HSE predicts that the (010) face of orthorhombic Al$_{2}$GaIn$_{2}$As$_{5}$ (Imm2) (film 8.3 angstroms in thickness) has an ionization potential of 5.47 eV.
GGA-PBEsol predicts that a 2D form of Pd$_{2}$Se$_{3}$ has an ionization potential of 4.65 eV.
HISS predicts that Cd substituting for Zn in a sheet of ZnMoO4 (1 in 6) (remark: doubtful) has an ionization potential of 9.33 eV.
HISS+SOC predicts that a sheet of BiNO4 (Aem2) (1 layer) has an ionization potential of 9.90 eV.
mBEEF predicts that a 2D form of InGeS$_{3}$ has an ionization potential of 6.10 eV.
vdW-DF-C09 gives a 2D form of TiS$_{2}$I$_{2}$ an ionization potential of 5.70 eV.
sX-LDA gives a 2D form of ordered InTe$_{0.5}$S$_{0.5}$ (remark: doubtful) an ionization potential of 6.19 eV.
r²SCAN gives a sheet of Sn2HfSiO6 (R3) (4 layers) (remark: doubtful) an ionization potential of 4.64 eV.
r²SCAN predicts that the (100) face of orthorhombic PbKF$_{2}$Br (Cmcm) (film 8.9 angstroms in thickness) has an ionization potential of 6.48 eV.
HSEsol gives the (100) face of tetragonal GaInNa$_{2}$Se$_{4}$ (I-4) (film 16.8 angstroms in thickness) an ionization potential of 6.13 eV.
rVV10 predicts that a sheet of CoI3 (R-3) (3 layers) has an ionization potential of 5.56 eV.
GGA-PBEsol predicts that the (11-20) face of trigonal PdCs$_{2}$TeO$_{6}$ (P-3m1) (film 6.4 angstroms in thickness) has an ionization potential of 5.72 eV.
rev-vdW-DF2 gives the (100) surface of Ag2Ga2SSe3 (C2) (10.9 Å film) an ionization potential of 6.03 eV.
mTASK gives the (010) surface of InGa2P2Sb (Imm2) (10.3 Å film) an ionization potential of 4.37 eV.
HSE predicts that the (11-20) face of trigonal SnPb$_{2}$STe$_{2}$ (P-3m1) (film 8.8 angstroms in thickness) has an ionization potential of 4.73 eV.
HISS predicts that the (110) face of cubic zinc polonide (F-43m) (film 11.1 angstroms in thickness) has an ionization potential of 5.37 eV.
HSE gives the (100) face of tetragonal americium(III) oxychloride (P4/nmm) (film 3.9 angstroms in thickness) an ionization potential of 6.15 eV.
r²SCAN gives a 2D form of monoclinic PtSnVSe$_{6}$ (Cm) (2-layer-thick film) (remark: doubtful) an ionization potential of 5.79 eV.
DFT-LDA gives the (010) face of orthorhombic CdPb$_{2}$SeTe$_{2}$ (Imm2) (film 12.4 angstroms in thickness) an ionization potential of 4.66 eV.
r2SCAN+rVV10 predicts that a sheet of C3NH5Br (P-1) (1 layer) has an ionization potential of 7.07 eV.
DFT-LDA predicts that a 2D form of InAsS$_{3}$ has an ionization potential of 5.94 eV.
r²SCAN gives the (11-20) face of rhombohedral Zn$_{3}$Mg$_{2}$S$_{4}$Te (R3m) (film 5.9 angstroms in thickness) an ionization potential of 5.98 eV.
GGA-PBEsol predicts that the (10-10) face of hexagonal ordered Sn$_{0.5}$Ge$_{0.5}$ (P6$_{3}$mc) (3.7 Å slab, dangling bonds saturated with H) has an ionization potential of 4.86 eV.
HSE gives the (11-20) face of rhombohedral InCdAsS (R3m) (film 8.5 angstroms in thickness) an ionization potential of 5.88 eV.